Si(100)-(2×1), with one F on each dimer atom, etch step (*Ge)SiF3 → *GeF + SiF2(g) (SiF2 leaving; once the site has reacted with 2 F2; Ge in place of three of the site's Si neighbours), 1.18 nm² cell by r2SCAN+rVV10 (remark: not checked against measurements) -> ΔE_rxn before desorption of the products 2.93 eV
gaseous TeOCl, name: chlorooxotellurium by B2GP-PLYP-D3(BJ)//ωB97X-D3(BJ) (remark: not checked against measurements) -> ionisation energy (vertical) 8.96 eV, adiabatic ionization potential 8.98 eV, vertical electron affinity 1.95 eV
gas-phase reaction Ti(NMe2)3(OMe) → TiH(NMe2)3 + HCHO by transition-state theory on ωB97M-V//PBE0-D3(BJ) (remark: not checked against measurements) -> log10 k∞ (s⁻¹) at 200 °C -14.9, log10 k∞ (s⁻¹) at 300 °C -10.1, log10 k∞ (s⁻¹) at 400 °C -6.7
Pd5AgP (P4/mmm), r2SCAN lattice parameters and atomic positions by PBEsol + Boltzmann transport with a constant mean free path (remark: not checked against measurements) -> three-axis average of the transverse orbital MR at a field-mean free path product of 100 T nm 1.6 %, three-axis average of the transverse orbital MR at a field-mean free path product of 1000 T nm 57 %, orbital contribution to the longitudinal magnetoresistance at Bλ = 100 T nm, averaged over x, y and z 0.52 %, orbital contribution to the longitudinal magnetoresistance at Bλ = 1000 T nm, averaged over x, y and z 11 %
CH3CHCH3* dissociation to CH3CHCH2* + H* on the (110) face of the γ phase of TiAl, Al-terminated by harmonic transition-state theory on optB88-vdW//rev-vdW-DF2 (remark: the same calculation in rev-vdW-DF2 missed its lab check on barriers) -> log10 k_fwd (s⁻¹) at 200 °C 3.3, log10 k_fwd (s⁻¹) at 300 °C 5.0, log10 k_fwd (s⁻¹) at 400 °C 6.1, log₁₀(k_−1/s⁻¹), reverse step, per site with θ = 1 for each reacting adsorbate, T = 300 °C 3.6
gas-phase reaction Ge(OMe)4 + NH3 → Ge(NH2)(OMe)3 + MeOH by ωB97M-V//PBE0-D3(BJ) (remark: not checked against measurements; the barrier from the reactants' complex may be much higher) -> ΔH‡ (298 K), one step, relative to separated reactants 67.9 kJ/mol, ΔG‡ (298 K, 1 bar), one step, relative to separated reactants 116 kJ/mol, ΔG‡ (500 K, 1 bar), one step, relative to separated reactants 148 kJ/mol, ΔG‡ (700 K, 1 bar), one step, relative to separated reactants 178 kJ/mol
the gas-phase dissociation Si(CH2SiMe3)(OMe)3⁺ (in loosely held pieces) → Si(CH2SiMe3)(OMe)2 + OCH3⁺ (rearranged) by ωB97M-V//ωB97X-D3(BJ) (remark: not checked against measurements) -> 0 K dissociation energy 4.17 eV
dissociative electron capture by gaseous IrHF2 to give IrF2⁻ and atomic hydrogen by r2SCAN-D4//ωB97X-D3(BJ) (remark: not checked against measurements) -> minimum energy thermochemically required for the reaction at 0 K 0.35 eV
amorphous RuO2 film on Ru(0001) bearing 3.8 OH/nm² (model of the native oxide on Ru), reaction O-H* + Ru(EtCp)2 → O-Ru(EtCp)* + EtCpH (Ru(EtCp)2 = bis(ethylcyclopentadienyl)ruthenium) at a full inhibitor layer of (dimethylamino)trimethylsilane (bound by SiMe3(NMe2) + H* → SiC3H9* + C2H7N; 2.5 per nm²), 1.57 nm² slab cell, gas phase at 10 Pa by transition-state theory on optB88-vdW//r2SCAN+rVV10 (remark: not checked against measurements; a lower path may exist; a surface atom is drawn up, over an unknown barrier; an unconfirmed saddle; its electronic state is in doubt; one patch of a glass that a learned potential made; with estimated vibrations) -> log₁₀ of the net reaction rate per surface site (s⁻¹) at 150 °C, side reactions ignored -28.6, log₁₀ of the net reaction rate per surface site (s⁻¹) at 250 °C, side reactions ignored -23.5, log₁₀ of the net reaction rate per surface site (s⁻¹) at 350 °C, side reactions ignored -20.0
a single Ru adatom on two layers of pseudomorphic Pd on Ru(0001) by RPBE (remark: the same calculation in r2SCAN+rVV10 missed its lab check on metal adatoms; the added element's arrangement is assumed) -> adatom adsorption energy E_ads (gas-phase atom as zero, negative if bound) -3.212 eV
4H-SiC (P63mc), B on C's site next to interstitial O, 4H polytype, charge +2, spin 1/2, on the quasi-cubic site of C, about Cs symmetry, nucleus: Si with 3 C at 1.84 to 1.86 Å and 1 B at 1.96 Å, 1.96 Å from the atom with the most spin, mean of 2 alike by PBEsol on HSE06 geometries -> site spin magnetisation (Voronoi-cell integration) 0.075 electrons
Tc–Hf pair (neutral atoms, isolated), lowest state found, E(AB) − E(A) − E(B) by scalar-relativistic PBE0 (remark: not checked against measurements; lacks spin-orbit coupling, which matters here) -> interaction potential at an internuclear distance of 1.8 Å -1.870 eV, interaction potential at an internuclear distance of 2 Å -3.729 eV